Calculated properties

(110) surface of zinc-blende ZnS with a H2S coverage of one per top Zn, one third of it dissociated into SH and H, etch step *Zn + *SH + HF(g) + HF(g) → *Zn-F + HF(g) + H2S(g) (HF turning SH into H2S, with a second HF as the proton's relay), surface area of 1.22 nm² per cell by r²SCAN+rVV10 (remark: the reference surface relaxed to a lower form; the saddle covers only part of the step) → interatomic Zn-F distance in the activated complex (bond made by the reaction) 2.07 Å, interatomic F-H distance in the activated complex (bond made by the reaction) 1.08 Å, interatomic S-H distance in the activated complex (bond made by the reaction) 1.41 Å, F-H distance at the transition state, a bond that the reaction breaks, shorter of two 1.20 Å, r‡(F-H), longer of two cleaved bonds 1.54 Å, r(S-Zn) at the TS, bond broken 2.42 Å